Simulation summary

Within r²SCAN+rVV10, NH3 adsorbed on a full inhibitor layer of acetylacetone (enol) (bound by Hacac → C5H7O2* + ½ H2; 2.7 per nm²) on bare Cu(111) slab (in-plane cell area 1.48 nm²) (remark: includes a rearrangement of the surface) is found to have a shortest distance from the molecule's N to the surface's Cu of 2.05 Å, a shortest distance from the molecule's H to the surface's O of 2.23 Å and a net Bader charge of the adsorbed molecule of 0.14 e.